First-principles data

## monoclinic HfNb$_8$WC$_8$H$_2$(0 1 0) surface (#8)
r2SCAN results
electron work function: 3.6 eV

## cubic F6 Ga1 Na1 Rb1 Tl1 (#216)
r²SCAN, of the electrons alone, at long wavelengths results
refractive index n: 1.577
birefringence: 0.000

## monoclinic Cl1 I2 Y2(0 0 1) surface (#12)
r²SCAN+rVV10 results
valence band maximum below the vacuum level: 3.9 eV

## tetragonal Cd1 Mg1 Te4 Zn2 (#82)
r²SCAN+rVV10 results
compression modulus: 46 GPa

## MgCdAs4 (Pc), (010) surface
r2SCAN results
E$_{surf}$: 0.6 J/m²

## hexagonal Hg1 Xe35(10$\bar{1}$3) surface (#187)
r²SCAN+rVV10 results
E$_{surf}$: 0.1 J/m²

## cubic La2 O9 Pd3 (#197)
r2SCAN results
compression modulus: 99 GPa

## monoclinic Li2 Mg1 Se4 Sn1 (#10)
r²SCAN+rVV10 results
shear modulus μ: 32 GPa
Young's modulus: 78 GPa